{"formula": "reaction Ir(Me-amd)(CO)2* → Ir(CO)2* + Me-amd* on Ir(111) precovered with 15.5 Zn per nm²", "case": "1.61 nm² cell, Me-amd: N,N'-dimethylacetamidinate", "xc": "rev-vdW-DF2", "remark": "DFT didn't follow the whole path", "iridium-nitrogen distance in the activated complex (bond being broken) [Å]": 2.20, "absolute value of the transition-state imaginary frequency, frozen slab [cm⁻¹]": 102, "q_ads(TS), net Bader charge [e]": -0.54, "ZPE correction to the forward barrier [eV]": -0.02}